Simulation summary

formula; symmetry; theory; result; expt.
strontium monoxide (SrO); P6_3/mmc; HSE06; "calculated minimum direct band gap 4.54 eV; crystal density 5.10 g/cm3; energy relative to competing phases 94 meV/atom"; "SrO (NaCl type, Fm-3m): smallest direct gap 5.79 eV (single crystal, 2 K, direct gap at X point); SrO (rock salt, Fm-3m): density 4.99 g/cm³ (300 K, X-ray density)"
MgSeTeZn; Cc; HSEsol; "calculated minimum direct band gap 2.69 eV; crystal density 4.54 g/cm3; energy relative to competing phases 65 meV/atom"; -
potassium manganese vanadium fluoride K2MnVF6; Fm-3m; HSE06; calculated minimum direct band gap 3.49 eV; -
As4H6N2S4; C2; r²SCAN+D4; calculated minimum direct band gap 2.75 eV; -